Simulation summary

the Langmuir-Hinshelwood step O* + C5H5* → OH* + cyclo[CCHCHCHCH]* on the (111) facet of Mo was studied in RPBE//rev-vdW-DF2 (remark: not checked against measurements), where its reaction energy with each species adsorbed separately equals 0.50 eV. CH₃C(O)NC(a) → CH₃CO(a) + CN(a) on the copper (111) surface was studied in harmonic transition-state theory on rev-vdW-DF2 (remark: this method missed its lab check on barriers), where its log10(k_f/s⁻¹) at 200 °C equals 0.6, its log10(k_f/s⁻¹) at 300 °C equals 2.7, its log10(k_f/s⁻¹) at 400 °C equals 4.2 and its log10(k_rev/s⁻¹) at 300 °C, per site at unit coverages equals 4.9. Within r2SCAN, vacant O site near the boundary between non-crystalline SiO₂ and non-crystalline InGaZnO₄ (within a-InGaZnO₄, 1.2 Å beyond interface 2, first shell of 3 In) (remark: one site in one model; includes a wider rearrangement of the stack; not converged with the cell's size; a lower structure may be missing; the same calculation in HSE06 missed its lab check) is found to have a U_eff (q = +1) of -0.72 eV. Within rev-vdW-DF2//r2SCAN+rVV10, RuO₄ on fluorinated m-ZrO₂(1̄11), surface F density 18.0 × 10¹⁴ cm⁻² (not dissociated, surface concentration 0.75E14 cm-2) (remark: not checked against measurements; the surface is metastable, as it has a lower form) is found to have an E_slab+ads − E_slab − E_ads,free of -0.42 eV. The reaction O-H* + SiH(NMe2)3 → O-SiH(NMe2)2* + HNMe2 (SiH(NMe2)3 = tris(dimethylamino)silane) at a full inhibitor layer of (dimethylamino)trimethylsilane (bound by SiMe3(NMe2) + H* → SiC3H9* + C2H7N; 2.8 per nm²), less one molecule per cell, on a-SiO₂ (4.1 OH/nm²) (in-plane cell area 1.45 nm², pressure of the gas 10 Pa) was studied in transition-state theory on optB88-vdW//r2SCAN+rVV10 (remark: not checked against measurements; a higher saddle may lie on the way; an unconfirmed saddle; one patch of a glass that a learned potential made; the by-product is still bonded; the slab has a lower form; with estimated vibrations), where its lg(r_net / s⁻¹) per site, competing pathways excluded, T = 150 °C equals -3.6, its lg(r_net / s⁻¹) per site, competing pathways excluded, T = 250 °C equals -3.5 and its lg(r_net / s⁻¹) per site, competing pathways excluded, T = 350 °C equals -3.4. the tetragonal polymorph of ZrO₂ (P42/nmc) with 6.25% of its cation sites taken by La and 3.12% by Mo (zero pressure, one Zr₂₉La₂MoO₆₄ SQS) was studied in r2SCAN+rVV10 (remark: not checked against measurements), where its pseudocubic lattice parameter, shortest axis equals 5.116 Å, its intermediate pseudocubic lattice constant equals 5.148 Å and its length of the longest pseudocubic cell edge equals 5.210 Å. Within LAK on r2SCAN geometries, an In atom (bonded to 6 O; 3.86 Å from the defect) at an O vacancy (charge 0; the missing O was bonded to 1 In, 2 Ga and 1 Zn; nearest metals Zn at 1.7 Å, Ga at 1.8 Å, Ga at 1.9 Å, In at 2.5 Å and Zn at 3.7 Å) in low-density a-InGaZnO₄ model with ρ = 5.24 g·cm⁻³ (remark: such values missed their lab check, which had only other elements; a learned potential made the glass) is found to have a quadrupole coupling constant C_Q of ¹¹⁵In of 293 MHz. Gold substituting for gallium in monoclinic Ga₂O₃ (4i Wyckoff site, 6 O neighbours, mean distance 2.00 Å) was studied in HSE06, where its shortest Au–O bond length, q = -1 equals 2.08 Å, its off-center displacement of Au (charge state -1) equals 0.04 Å, its shortest Au–O bond length, q = -2 equals 2.02 Å and its off-center displacement of Au (charge state -2) equals 1.05 Å.